Simulation summary

pristine β-Si3N4(0001), N atom (bonded to C and Ta) of intact adsorbed Ta(NtBu)(NEt2)3, adsorbed at an areal density of 0.67/nm² by PBEsol ΔSCF on r²SCAN+rVV10 geometries (remark: its lab check passed, but had no case like this; the surface is metastable, as it has a lower form) -> core-level N 1s binding energy (from the vacuum level of the adsorbate-free surface, calibrated to one measured line) 403.22 eV, core-level N 1s binding-energy shift (relative to the substrate's own line) 0.41 eV
surface-hydroxylated (0001) α-Al2O3 (areal density of bridging OH = 15.3 nm⁻²), N atom (in a molecule with no bond to the surface; bonded to 2 C and Si; accepting an H bond from O; one of 2 alike) of intact adsorbed SiMe2(NMe2)2, adsorbed at an areal density of 0.73/nm² by HSE06 ΔSCF on r²SCAN+rVV10 geometries (remark: its lab check passed, but had no case like this) -> core-level N 1s binding energy (from the vacuum level of the adsorbate-free surface, calibrated to one measured line) 403.24 eV
clean (001)-oriented monoclinic HfO2 surface, N atom (bonded to N, and to Hf of the surface) of intact adsorbed N2, adsorbed at an areal density of 0.95/nm² by r²SCAN ΔSCF on r²SCAN+rVV10 geometries (remark: its lab check passed, but had no case like this; the surface is metastable, as it has a lower form; less sure, as electrons probably drifted into a level that the hole pulls down) -> core-level N 1s binding energy (from the vacuum level of the adsorbate-free surface, calibrated to one measured line) 408.50 eV